According to r²SCAN+rVV10, SiP [I4mm] has a mean density of states in a window of roughly ±0.2 eV centred on EF of 0.179 states/eV per atom, a Fermi-surface average of vF of 15.54 10⁵ m/s, a direction-averaged ωp of 8.370 eV, a Drude ħω_p (ab-plane component) of 9.981 eV, a ħω_p,c of 3.310 eV and an orientation-averaged ρλ product of 10.81 10⁻¹⁶ Ω m².